First-principles data

formula & symmetry & method & result \\
\hline
CdInAsS & R3m & r2SCAN+rVV10 shifted to the HSE06 gap & RI (long-wavelength limit) 2.83; high-frequency dielectric constant 8.02; real refractive index (589 nm) 3.07; optical birefringence (λ → ∞) 0.153; Δn at 589 nm 0.118; direct absorption onset at α = 1 μm⁻¹ 0.97 eV \\
Sr4MnTiO8 & Cmmm & r2SCAN+U shifted to the HSE06 gap & RI (long-wavelength limit) 2.10; high-frequency dielectric constant 4.42; real refractive index (589 nm) 2.18; optical birefringence (λ → ∞) 0.034; Δn at 589 nm 0.035; Abbe number (νd) 19 \\